Calculated properties

| compound | symmetry | case | method | energy of formation [eV per atom] | observed |
|---|---|---|---|---|---|
| CsFeO(SO4) | P2_1, #4 | - | r2SCAN | -1.8 | - |
| magnesium fluosilicate | Fm-3m, #225 | - | r2SCAN0 | -3.7 | - |
| Na4FeO2F3 | R-3m | - | r2SCAN+U | -2.5 | - |
| KPuO2(CO3) | P6_3/mmc, #194 | - | r2SCAN | -2.5 | - |
| NiZr3S6 | R-3, #148 | - | r2SCAN | -1.6 | - |
| KLaAlF7 | P2_1/c, #14 | no spin | r2SCANh | -4.0 | - |
| VCoNi5 | Cm | - | r2SCAN | -0.1 | - |
| potassium pyrosulphate | P1, #1 | - | PBE | -1.7 | K2S2O7 (C2/c): formation enthalpy = -1986.6 kJ/mol (298 K) |
| BaCuScTe2S | Cmcm, #63 | - | r2SCAN | -1.5 | - |
| RbVMoCl6 | P312, #149 | - | r2SCAN+U+rVV10 | -1.6 | - |
| Ir2Se2BrCl | Pmc2_1, #26 | - | r2SCAN+rVV10 | -0.4 | - |
| Cs2SiF6 | Fm-3m | - | r2SCAN+rVV10 | -3.5 | formation enthalpy = -2801 kJ/mol, or -3.226 eV/atom (298 K) |
| Ba2CuTaO6 | Fm-3m, #225 | - | r2SCAN | -2.6 | - |
| MnSbS | P2_1/c, #14 | no spin | PBE | -0.3 | - |
| MgSO4 | Pmn21 | - | HSE06 | -2.0 | MgSO4 (phase not stated): formation enthalpy = -1278 kJ/mol (298 K) |
| Mn3BC | Cmcm | - | r2SCAN | -0.2 | - |
| MgFeSn2O6 | P1, #1 | - | r2SCAN+U | -2.1 | - |
| Tl2Ni2BrCl5 | P4/mmm | - | r2SCAN+rVV10 | -1.1 | - |
| Cs2BiPaO6 | Fm-3m, #225 | - | r2SCAN | -2.2 | - |
| Li2Cl3 | C2/m, #12 | - | r2SCAN | -1.7 | - |
| Bi2AlTe2BrCl4 | C2/c, #15 | - | r2SCAN+D4 | -1.1 | - |
| Mn2VF6 | C2/m | - | r2SCAN | -2.9 | - |
| CsAcNb2O7 | P4/mmm, #123 | - | HSE06 | -3.0 | - |
| NaLiGeS3 | P2_1, #4 | - | r2SCAN+rVV10 | -1.0 | - |